DFT results

According to GGA-PBE, SrYbSc2O5 (space group #63) has a magnetic moment of 0.0 μB/atom.

According to r²SCAN, CaRhSi (space group P213) has a computed band gap of 0.0 eV.

At the GGA-PBE level, Rh2Ga (space group I4/mmm) shows a formation energy of -0.4 eV/atom.

According to HSE, RbInSn2Se6 (space group P1) has a computed least direct gap of 2.09 eV.

According to PBEsol+DMFT at 600 K with a fixed double counting, Ta2FeB2 (space group P4/mbm) has a magnetic ions' share of the states at the poorer edge of the gap by DMFT, taken as 0 if there is no gap or a wide band sets it of 0.0 % and a mean lasting moment of the Fe atoms by DMFT of 1.6 μB.

According to r²SCAN, Fe6NiRh (space group #139) has a formation energy of -0.1 eV/atom.

According to r2SCAN+rVV10, Rb4SbBr (space group #123) has a density of 3.05 g/cm³, an energy above competing phases of 55 meV/atom and a cohesive energy of 2.22 eV/atom.

At the r²SCAN level, P2SeS2 (space group #24) (without spin polarization) shows a density of 1.71 g/cm³ and a cohesive energy of 3.11 eV/atom.